In replacing Ir in L12 TiIr3 (#221) (1 in 24) was studied in PET-MAD-S 1.6 (machine-learned potential), where its energy of substitution equals 0.86 eV. A sheet of P2WO8 was studied in HSE, where its electron affinity χ equals 8.05 eV. a (001)-oriented tetragonal Co1 Ni2 surface (#141) (5.2 Å film) was studied in r²SCAN, where its net magnetization equals 1.15 μB per atom. The (10-10) surface of Mn2Ge (P63/mmc) (10.7 Å film) was studied in r²SCAN, where its density of states within about 0.2 eV of the Fermi energy equals 0.572 states/eV per atom, its spin polarization near EF equals -3.51 % and its largest single-site spin moment (m_max) equals 3.850 μ_B.